First-principles data

[DFT-LDA] ScInN2 in P3m1: volume = 14.2 Å³ per atom